low-density amorphous InGaZnO$_{4}$ (5.53 g/cm³), In atom (bonded to 6 O; 3.86 Å from the defect) at interstitial H (charge +1; as a hydroxyl; nearest metals Ga at 2.4 Å, Ga at 2.5 Å, In at 2.7 Å, Ga at 2.8 Å and In at 3.5 Å) | LAK on r2SCAN geometries (remark: such values missed their lab check, which had only other elements; a learned potential made the glass) | indium-115 quadrupolar coupling C_Q 155 MHz
the aqueous half-reaction [Cu(OH)2(H2O)3] + H⁺ + e⁻ ⇌ [Cu(OH)(H2O)] + 3 H2O | ωB97M-V/C-PCM//B3LYP-D4 with no outer waters (remark: the same calculation in ωB97M-V/SMD missed its lab check) | standard reduction potential on the SHE scale 1.04 V
amorphous In-Ga oxide (In:Ga = 2:1), O atom (bonded to 2 In and 2 Ga; to 1 In and 2 Ga without the defect; 3.48 Å from the defect) at interstitial H (charge -1; as a hydroxyl; nearest metals Ga at 2.3 Å, In at 2.6 Å, Ga at 2.7 Å, In at 3.0 Å and Ga at 3.5 Å) | DFT-r2SCAN (remark: not checked against measurements; a learned potential made the glass; it may ionize in a larger cell; metals trap two of the electrons, and in HSE06 such forms are almost never as stable as charge +1; includes a lasting rearrangement of the glass; without the cell's charged background, about 0.2 eV higher per unit of positive charge; with the core hole its sign may differ) | initial-state O 1s core-level shift (CLS) from the mean O binding energy in the defect-free film 0.59 eV | initial-state O 1s core-level binding energy shift relative to the same atom in the defect-free structure 0.12 eV
gaseous RuH(cyclo[NSiH2NHSiH2])(chd)(CO)2, chd: 1,3-cyclohexadiene | ωB97X-D3(BJ) | molecular dipole moment 4.33 D
gaseous MoCl4(OiPr), name: tetrachloro(isopropoxo)molybdenum | ωB97M-V//ωB97X-D3(BJ) (remark: not checked against measurements; far from the other functionals; the ion is at best metastable) | adiabatic ionization energy (AIE) 8.72 eV
hydroxyl-covered (0001) face of hexagonal La$_{2}$O$_{3}$ with an areal density of 10.0 OH nm⁻², reaction O-H* + Ta(NtBu)(NEt2)3 → O-Ta(NtBu)(NEt2)2* + HNEt2 (first ligand exchange), 1.20 nm² supercell | transition-state theory on HSE06-D3(BJ)//r2SCAN+rVV10 (remark: r2SCAN+rVV10 missed its lab check on barriers; crowded by its periodic images) | log10[k(100 °C)/s⁻¹], starting from the adsorbed state 8.8 | log10[k(200 °C)/s⁻¹], starting from the adsorbed state 9.6 | log10[k(300 °C)/s⁻¹], starting from the adsorbed state 10.2 | log10[k(400 °C)/s⁻¹], starting from the adsorbed state 10.5
gaseous SbH2(vinyl), name: dihydrido(vinyl)antimony | ωB97M-V//ωB97X-D3(BJ) | ΔE$_{relax}$ (cation, neutral geometry → rearranged cation geometry) -1.92 eV
reaction Ru(chd)(CO)3* + O* → Ru(CO)3* + cyclo[CH(O)CH2CH2CHCHCH]* on Ru(0001) precovered with 5.0 O per nm², 1.59 nm² cell, chd: 1,3-cyclohexadiene | harmonic transition-state theory on rev-vdW-DF2 (remark: this method missed its lab check on clean surfaces' barriers; the layer rearranges into a higher form than its reference, and a lower one may exist; only an estimate, as no saddle converged; may be too fast, as any rise to the separated fragments isn't counted) | log10 of the forward rate constant in s⁻¹ at 200 °C, per site at unit coverages -15.4 | log10 of the forward rate constant in s⁻¹ at 300 °C, per site at unit coverages -10.3 | log10 of the forward rate constant in s⁻¹ at 400 °C, per site at unit coverages -6.7
a free-standing (101) film of 6 cation layers cut from rutile (P42/mnm) GeO2, at +2% biaxial strain, bare | r2SCAN+rVV10 (remark: not checked against measurements) | mean cation q$_{Bader}$ (cation layer 1 from the surface, two-face average) 2.45 e | mean cation q$_{Bader}$ (cation layer 2 from the surface, two-face average) 2.56 e | mean cation q$_{Bader}$ (cation layer 3 from the surface, two-face average) 2.57 e
gas-phase dissociative electron attachment e⁻ + Mn(MeCp)(CO)3 → Mn(CO)3⁻ + MeCp | PBE0-D3(BJ)//ωB97X-D3(BJ) (remark: not checked against measurements; the double hybrid and the other functionals disagree; a ground state's spin is unsure) | 0 K thermochemical limit for the reaction 3.05 eV
O vacancy in amorphous In–Ga–Zn–O with a cation ratio In:Ga:Zn of 2:1:3, mean across samples, E$_{F}$ at CBM, reservoir ½O$_{2}$ | HSE06 (relaxed in HSE06) (remark: a learned potential made the glass; not checked against measurements) | formation energy at the most stable site in charge state +2 1.63 eV | formation energy at the most stable site in charge state 0 2.48 eV
gaseous SnH(CF3), name: hydrido(trifluoromethyl)tin | binary-encounter-Bethe (BEB) theory on Hartree-Fock orbitals with an ωB97M-V threshold (remark: not checked against measurements) | Maxwellian electron-impact ionization rate coefficient at T$_{e}$ = 2 eV 2.6e-16 m³/s | Maxwellian electron-impact ionization rate coefficient at T$_{e}$ = 3 eV 1.8e-15 m³/s | Maxwellian electron-impact ionization rate coefficient at T$_{e}$ = 5 eV 1.1e-14 m³/s | Maxwellian electron-impact ionization rate coefficient at T$_{e}$ = 10 eV 5.3e-14 m³/s